Calculated properties

- amorphous InGaZnO4 with 6.9 OH groups/nm², surface Ga atom (bonded to 4 O, and to N of the adsorbate; 1.0 Å below the adsorbate-free surface's top heavy atom) beside the adsorbed product of the step O-H* + Hf(NMe2)4 → O-Hf(NMe2)3* + HNMe2, coverage 0.86 per nm²: r2SCAN+rVV10 (remark: one small patch, and a learned potential made the glass; the surface is metastable, as it has a lower form; the product may have lower forms) shortest bond length Ga-O 1.86 Å, longest bond length Ga-O 2.04 Å, bond length Ga-N (to the adsorbate) 1.99 Å